First-principles data

Task: estimate the r2SCAN meta-GGA result for CdMgEuAs2 (space group P3m1, trigonal).
Answer: mean Bader basin volume V_Bader of Eu 21.1 Å3, mean Bader basin volume V_Bader of Mg 7.0 Å3, mean Bader basin volume V_Bader of Cd 22.5 Å3 and mean Bader basin volume V_Bader of As 36.2 Å3

Task: estimate the r²SCAN+U result for Fe2K2Rb4O5 (space group C2/m, monoclinic).
Answer: mean Bader basin volume V_Bader of Rb 27.1 Å3, mean Bader basin volume V_Bader of K 20.0 Å3, mean Bader basin volume V_Bader of Fe 17.8 Å3 and mean Bader basin volume V_Bader of O 18.9 Å3

Task: estimate the r2SCAN meta-GGA result for K2NaO8 (space group P-1, triclinic).
Answer: mean Bader basin volume V_Bader of K 19.3 Å3, mean Bader basin volume V_Bader of Na 7.8 Å3 and mean Bader basin volume V_Bader of O 15.3 Å3

Q: What does r²SCAN+rVV10 give for InCsI4 (space group P21/c, monoclinic)?
A: The mean Bader basin volume V_Bader of Cs is 42.8 Å3, the mean Bader basin volume V_Bader of In is 21.6 Å3 and the mean Bader basin volume V_Bader of I is 52.0 Å3.